First-principles data

an Au2Sr2Ba(102) slab (space group P2_1/m) was studied in r²SCAN, where its surface energy equals 0.46 J/m². Within r2SCAN+U, a ZnCu2O4(001) slab (space group I4_1/amd) is found to have a surface energy of 0.74 J/m². Within r²SCAN, a B2 CdDy(211) slab is found to have a surface energy of 1.16 J/m². The (010) surface of Mn2GaGe (space group P21) was studied in r²SCAN, where its surface energy equals 1.10 J/m².